DFT results

## hexagonal MgAg₆Al (P6̄m2, hexagonal), neutral silver monovacancy (VAg) (site 2 of 2), supercell of 24 atoms
PBEsol results
remark: doubtful
density of states within about 0.4 eV of the Fermi energy: 0.322 states/eV per atom

## TaMoSe₄, neutral molybdenum-on-tantalum antisite defect (MoTa) in a sheet, supercell of 36 atoms
r2SCAN+SOC results
density of states within about 0.4 eV of the Fermi energy: 0.441 states/eV per atom

## VWCr2 (Fm-3m), neutral Cr vacancy, 32-atom cell
LDA results
density of states within about 0.4 eV of the Fermi energy: 0.743 states/eV per atom

## orthorhombic ScZnSn (Pnma, orthorhombic)
PBEsol results
density of states within about 0.4 eV of the Fermi energy: 0.525 states/eV per atom

## rhombohedral BaRhZn₂ (R3m, rhombohedral), iron atom occupying a rhodium lattice site (FeRh), sublattice concentration 1/8
r2SCAN+rVV10 results
density of states within about 0.4 eV of the Fermi energy: 0.499 states/eV per atom
degree of spin polarisation around EF: -4.10 %
total magnetization of the cell: 2.801 μ_B
maximum site-projected spin moment: 2.830 μ_B

## trigonal Ag₅In₃ (P3m1, trigonal), neutral silver monovacancy (VAg) (site 4 of 5), supercell of 32 atoms
HSE06 results
density of states within about 0.4 eV of the Fermi energy: 0.287 states/eV per atom

## Zr2Ni2P3 (P-1), Pd substituting for Ni (site 1 of 2), 1 in 8
EV93 results
density of states within about 0.4 eV of the Fermi energy: 0.452 states/eV per atom

## monoclinic ordered MoVS₂.₅Te₁.₅ (Cm, monoclinic), selenium atom occupying a tellurium lattice site (Se_Te) (site 3 of 3), sublattice concentration 1/6
vdW-DF2 results
density of states within about 0.4 eV of the Fermi energy: 0.573 states/eV per atom

## rhombohedral La₈Bi₃Te₄Se (R3̄m, rhombohedral), tungsten atom occupying a bismuth lattice site (WBi), sublattice concentration 1/6
HSE06 results
density of states within about 0.4 eV of the Fermi energy: 0.384 states/eV per atom

## monoclinic Hf₃Cd₂HgGa₆ (C2/m, monoclinic)
PBEsol results
density of states within about 0.4 eV of the Fermi energy: 0.324 states/eV per atom
enthalpy of mixing ΔH_mix from the P4/mmm end members HfHgGa₂ and HfCdGa₂: -0.224 meV per atom

## orthorhombic V₁₂MnAl₃ (Pmmm, orthorhombic), neutral vanadium monovacancy (v_V) (site 2 of 5), supercell of 32 atoms
PBEsol results
density of states within about 0.4 eV of the Fermi energy: 1.079 states/eV per atom

## trigonal tantalum disilicide (P3₁12, trigonal), iron atom occupying a silicon lattice site (FeSi), sublattice concentration 1/18
HSE06 results
density of states within about 0.4 eV of the Fermi energy: 0.239 states/eV per atom
degree of spin polarisation around EF: -6.24 %
total magnetization of the cell: 3.601 μ_B
maximum site-projected spin moment: 3.315 μ_B

## triclinic Ca₃Au₈Sn₃ (P1̄, triclinic), neutral gold monovacancy (VAu) (10-fold site), supercell of 28 atoms
r2SCAN+SOC results
density of states within about 0.4 eV of the Fermi energy: 0.367 states/eV per atom

## TiS (P63/mmc), Bi substituting for Ti, 1 in 18
PBEsol results
density of states within about 0.4 eV of the Fermi energy: 0.612 states/eV per atom

## monoclinic Ca₃Pt₄Si₂ (C2/m, monoclinic), neutral platinum monovacancy (VPt) (9-fold site), supercell of 27 atoms
HSE06 results
density of states within about 0.4 eV of the Fermi energy: 0.381 states/eV per atom

## tetragonal Co₂PdCuO (P4/mmm, tetragonal)
LDA+U results
density of states within about 0.4 eV of the Fermi energy: 0.282 states/eV per atom
degree of spin polarisation around EF: -34.15 %
maximum site-projected spin moment: 1.636 μ_B

## rhombohedral HfTi₄Al₂C₃ (R3m, rhombohedral), tin atom occupying an aluminum lattice site (SnAl) (next to 6 Al, 3 Hf and 3 Ti), sublattice concentration 1/8
r²SCAN results
density of states within about 0.4 eV of the Fermi energy: 0.307 states/eV per atom

## orthorhombic VCr₃ (Cmcm, orthorhombic), neutral carbon at an interstitial site (Cᵢ), supercell of 32 atoms
r2SCAN+rVV10 results
density of states within about 0.4 eV of the Fermi energy: 0.584 states/eV per atom

## tetragonal Cu₃SbSe₄ (I4̄2m, tetragonal), molybdenum atom occupying a copper lattice site (MoCu) (site 1 of 2), doped with 16.7% molybdenum
WC results
density of states within about 0.4 eV of the Fermi energy: 0.340 states/eV per atom
degree of spin polarisation around EF: 11.30 %
total magnetization of the cell: 0.766 μ_B
maximum site-projected spin moment: 0.564 μ_B

## tetragonal WRh₆Sn (P4/mmm, tetragonal)
SOGGA11 results
density of states within about 0.4 eV of the Fermi energy: 0.696 states/eV per atom

## titanium nitride, gallium atom occupying a titanium lattice site (GaTi), sublattice concentration 1/16
PBEsol results
density of states within about 0.4 eV of the Fermi energy: 0.371 states/eV per atom

## TaW3Mo4 (Pmmm), neutral W vacancy (site 1 of 2), 32-atom cell
HISS results
density of states within about 0.4 eV of the Fermi energy: 0.412 states/eV per atom

## tetragonal BaAuIn₃ (I4mm, tetragonal), neutral indium monovacancy (VIn) (5-fold site), supercell of 25 atoms
r²SCAN results
density of states within about 0.4 eV of the Fermi energy: 0.453 states/eV per atom

## trigonal Ba₆PtSb₂ (P31m, trigonal), phosphorus atom occupying an antimony lattice site (PSb), sublattice concentration 1/6
PBEsol results
density of states within about 0.4 eV of the Fermi energy: 0.916 states/eV per atom

## orthorhombic WIrRh₂ (Amm2, orthorhombic), neutral iridium-on-tungsten antisite defect (IrW) (site 2 of 2), supercell of 32 atoms
HSE06 results
density of states within about 0.4 eV of the Fermi energy: 0.612 states/eV per atom

## infinite-layer barium cuprate
MN15-L results
density of states within about 0.4 eV of the Fermi energy: 0.180 states/eV per atom

## Pt5S5Se4Te (P3m1), neutral Pt vacancy (site 5 of 5), 45-atom cell
r2SCAN+D3(BJ) results
density of states within about 0.4 eV of the Fermi energy: 0.288 states/eV per atom

## Pt5Sn2 (P4/mmm), Pd substituting for Pt (12-fold site), 1 in 20
HSE06 results
density of states within about 0.4 eV of the Fermi energy: 0.182 states/eV per atom

## orthorhombic Hf₅Ga₂Sb (Fmmm, orthorhombic)
OFR2 results
density of states within about 0.4 eV of the Fermi energy: 0.982 states/eV per atom

## Ti2InN (P63/mmc), Se substituting for N, 1 in 8
r²SCAN results
density of states within about 0.4 eV of the Fermi energy: 0.550 states/eV per atom

## tetragonal NiTeO (P4/nmm, tetragonal), nitrogen atom occupying an oxygen lattice site (NO), doped with 25% nitrogen
LDA results
density of states within about 0.4 eV of the Fermi energy: 0.694 states/eV per atom

## trigonal La₂Pd₆Zn (P3̄m1, trigonal), neutral lanthanum monovacancy (VLa), supercell of 27 atoms
PBEsol results
density of states within about 0.4 eV of the Fermi energy: 0.427 states/eV per atom